r2SCAN run on monoclinic HfVO4 (Pc) finished: a = 4.865 Å, length of lattice vector b = 4.911 Å, lattice parameter c = 5.314 Å, density ρ = 7.718 g/cm^3, average nearest-neighbor distance ⟨d_NN⟩ = 1.895 Å, angle between the a and c axes of the conventional cell = 96.01 degrees
r2SCAN run on monoclinic LaScSi2O7 (C2) finished: a = 6.942 Å, length of lattice vector b = 8.808 Å, lattice parameter c = 4.676 Å
PBEsol run on rhombohedral Hf6ZrC4N3 (R3m), point defect B_C (site 1 of 4), 25% B finished: a = 3.241 Å, lattice parameter c = 56.00 Å, average distance from the impurity site to the 6 nearest atoms = 2.361 Å, ΔV/V (per-atom volumes) = 1.459 %
r2SCAN run on triclinic Ti6CN5 (P-1), point defect P_N (site 1 of 3), 1 in 10 finished: a = 3.054 Å, length of lattice vector b = 5.289 Å, lattice parameter c = 8.074 Å, average distance from the impurity site to the 6 nearest atoms = 2.301 Å, ΔV/V (per-atom volumes) = 4.987 %
PBE run on Sc2AlN3 (P-3m1) finished: a = 3.105 Å, lattice parameter c = 7.553 Å, density ρ = 4.183 g/cm^3, average nearest-neighbor distance ⟨d_NN⟩ = 2.174 Å, smallest interatomic separation = 2.121 Å
PBEsol run on tetragonal Na2Ti2Sb2O (I4/mmm), point defect Mg_Na, 10% Mg finished: a = 4.098 Å, lattice parameter c = 16.56 Å, ΔV/V (per-atom volumes) = -0.604 %
PBEsol run on rhombohedral zinc silicon nitride (ZnSiN2) (R3m), point defect C_N (next to 1 Si), under -1.2% of biaxial strain in the (0001) plane (on the ordered crystal's own axes), 1 in 14 finished: a = 3.022 Å, lattice parameter c = 15.67 Å, average distance from the impurity site to its closest neighbour = 1.728 Å, ΔV/V (per-atom volumes) = 0.622 %
PBE run on cubic germanium nitride (Ge3N4) (I-43d) finished: a = 6.897 Å
r2SCAN run on monoclinic Hf2Ta2NbC5 (Cm), point defect Pb_Ta (site 2 of 2), 1 in 6 finished: a = 5.614 Å, length of lattice vector b = 3.242 Å, lattice parameter c = 13.29 Å, average distance from the impurity site to the 6 nearest atoms = 2.386 Å, ΔV/V (per-atom volumes) = 2.797 %
PBEsol run on monoclinic MgPb7S8 (P2/m), point defect Ga_Pb (site 3 of 5), 7.14% Ga finished: a = 7.111 Å, length of lattice vector b = 4.076 Å, lattice parameter c = 13.51 Å, average distance from the impurity site to the 6 nearest atoms = 2.734 Å, ΔV/V (per-atom volumes) = -2.320 %
PBEsol run on rhombohedral ordered Sn0.3Ge0.3Si0.4 (R3m) finished: a = 4.129 Å, lattice parameter c = 50.63 Å
r2SCAN run on rhombohedral ordered Sc0.5In0.5ZrN2 (R3m), point defect Al_In, 1 in 4 finished: a = 3.232 Å, lattice parameter c = 31.45 Å, average distance from the impurity site to the 6 nearest atoms = 2.178 Å, ΔV/V (per-atom volumes) = -2.072 %
PBE run on AgP2BiS6, point defect Pb_P (site 1 of 2) in a sheet, 1 in 6 finished: a = 6.571 Å, vertical height h between the lowest and highest atoms = 3.849 Å, average distance from the impurity site to the 4 nearest atoms = 2.565 Å, relative variation of the area per atom = 3.410 %
PBEsol run on Ag4BrI3 (P3m1), S substituting for I (site 1 of 3), 1 in 12 finished: a = 4.454 Å, lattice parameter c = 14.63 Å, average distance from the impurity site to the 4 nearest atoms = 2.396 Å, ΔV/V (per-atom volumes) = -2.933 %
PBE run on trigonal ordered Ge0.375Si0.625 (P3m1) finished: a = 3.929 Å, lattice parameter c = 12.96 Å
PBE run on rhombohedral InAlO3 (R3c) finished: a = 5.197 Å, lattice parameter c = 13.52 Å
PBE run on rhombohedral WTiC2 (R-3m) finished: a = 3.069 Å, lattice parameter c = 15.12 Å, density ρ = 10.32 g/cm^3, average nearest-neighbor distance ⟨d_NN⟩ = 2.172 Å, smallest interatomic separation = 2.170 Å
r2SCAN run on hexagonal BiTaN2S (P-6m2), point defect Pb_Bi, 25% Pb finished: a = 3.588 Å, lattice parameter c = 14.13 Å, average distance from the impurity site to the 3 nearest atoms = 2.397 Å, ΔV/V (per-atom volumes) = 0.769 %
r2SCAN run on tetragonal GeSc2Te4 (I-4m2) finished: a = 5.907 Å, lattice parameter c = 11.70 Å, density ρ = 5.472 g/cm^3, average nearest-neighbor distance ⟨d_NN⟩ = 2.906 Å, avg. distance from Sc to its 6 NNs = 2.935 Å
PBEsol run on rhombohedral molybdenum diboride, point defect C_B (site 1 of 2), 1 in 16 finished: a = 2.987 Å, lattice parameter c = 20.85 Å, average distance from the impurity site to the 3 nearest atoms = 1.778 Å, ΔV/V (per-atom volumes) = -0.803 %
r²SCAN+D3(BJ) run on trigonal ordered PtSe1.5Te0.5 (P3m1), point defect I_Se (site 2 of 3), 3.7% I finished: a = 3.832 Å, lattice parameter c = 10.30 Å, average distance from the impurity site to the 3 nearest atoms = 2.725 Å, ΔV/V (per-atom volumes) = 1.050 %
PBEsol run on Ge3Si3N8 (P-6) finished: a = 7.864 Å, lattice parameter c = 3.007 Å
r2SCAN run on orthorhombic hafnium silicate (HfSiO4) (Cmmm) finished: a = 6.309 Å, length of lattice vector b = 6.500 Å, lattice parameter c = 2.949 Å
PBE run on cubic ordered LiBr0.75Cl0.25 (Pm-3m), point defect Te_Br, 1 in 12 finished: a = 5.500 Å, average distance from the impurity site to the 6 nearest atoms = 2.893 Å, ΔV/V (per-atom volumes) = 4.109 %
PBEsol run on orthorhombic ordered Hf0.75Zr0.25O2 (Pmm2), point defect Sc_Hf (site 1 of 2), 1 in 6 finished: a = 3.579 Å, length of lattice vector b = 7.172 Å, lattice parameter c = 5.130 Å, average distance from the impurity site to the 4 nearest atoms = 2.086 Å, ΔV/V (per-atom volumes) = -0.132 %
r2SCAN run on BPS4 (I-4) finished: a = 5.337 Å, lattice parameter c = 8.027 Å, density ρ = 2.470 g/cm^3, average nearest-neighbor distance ⟨d_NN⟩ = 1.953 Å, smallest interatomic separation = 1.931 Å [lab value: BPS4 (α, orthorhombic, I222): density 1.98 g/cm³ (experimental, not X-ray)]
PBEsol run on monoclinic Mg3CdZn2O6 (Cm) finished: a = 17.32 Å, length of lattice vector b = 3.307 Å, lattice parameter c = 5.248 Å, density ρ = 4.554 g/cm^3, average nearest-neighbor distance ⟨d_NN⟩ = 1.984 Å, angle between the a and c axes of the conventional cell = 90.32 degrees
rev-vdW-DF2 run on tetragonal Pb3SnO4 (P4mm), point defect Sb_Sn, 1 in 4 finished: a = 3.971 Å, lattice parameter c = 9.833 Å, average distance from the impurity site to the 4 nearest atoms = 2.123 Å, ΔV/V (per-atom volumes) = -2.376 %
PBEsol run on perovskite KZnF3 (Pm-3m) finished: a = 4.052 Å, density ρ = 4.029 g/cm^3, average nearest-neighbor distance ⟨d_NN⟩ = 2.194 Å, avg. distance from Zn to its 6 NNs = 2.026 Å [lab value: a = 4.05 Å, density 4.024 g/cm³ (cubic perovskite, 295 K, X-ray density)]
r2SCAN run on sinoite (disilicon dinitride oxide), point defect B_Si, 1 in 12 finished: a = 8.818 Å, length of lattice vector b = 5.445 Å, lattice parameter c = 4.825 Å, average distance from the impurity site to the 4 nearest atoms = 1.557 Å, ΔV/V (per-atom volumes) = -2.449 %
PBEsol run on HfSi2N4 (Pm) (remark: doubtful) finished: a = 7.819 Å
PBEsol run on orthorhombic MnCoP (Pnma), point defect B_P, 12.5% B finished: a = 5.675 Å, length of lattice vector b = 3.402 Å, lattice parameter c = 6.557 Å, average distance from the impurity site to the 9 nearest atoms = 2.238 Å, ΔV/V (per-atom volumes) = -2.495 %